Within r2SCAN molecular dynamics, the recoil ejection of F from the surface of hydrogen-terminated silicon (100)-(2×1) with singly capped dimer atoms and 5.1 × 10¹⁴ cm⁻² of fluorine in place of hydrogen (6.846 eV primary knock-on atom F in the topmost position, 1 F–Si bond to the slab, directed along the normal toward vacuum, 1.18 nm² cell, 0 K, one simulation) is found to have a gain in potential energy (at 6.76 fs) of 1.61 eV, a gain in potential energy (at 14.92 fs) of 3.32 eV, a gain in potential energy (at 23.92 fs) of 4.43 eV, a gain in potential energy (at 35.92 fs) of 5.24 eV and a gain in potential energy (at 52.42 fs) of 5.73 eV.